First-principles data

An O atom (bonded to 2 H, and to Si of the surface) of intact adsorbed H2O on clean Si(100)-p(2×2) surface with asymmetric dimers (coverage 0.85 × 10¹⁴ cm⁻²) was studied in r2SCAN+rVV10, where its shortest bond length O-H equals 0.97 Å, its longest bond length O-H equals 0.98 Å, its bond length O-Si (to the surface) equals 1.96 Å and its height above the adsorbate-free surface's top heavy atom equals 1.3 Å.
A surface O atom (bonded to 2 H and Al; donating an H bond to O; level with the adsorbate-free surface's top heavy atom) beside reacted HCOOH (split into CHO2 (on Al) and H (on O)) on Al2O3 (amorphous, 7.2 surface OH per nm²) (coverage 0.90 × 10¹⁴ cm⁻²) was studied in r2SCAN+rVV10 (remark: one small patch, and a learned potential made the glass; the surface is metastable, as it has a lower form; other products may be lower), where its shortest bond length O-H equals 0.96 Å, its longest bond length O-H equals 1.06 Å, its bond length O-Al equals 1.84 Å and its hydrogen-bond length from H to its acceptor (donated to O) equals 1.42 Å.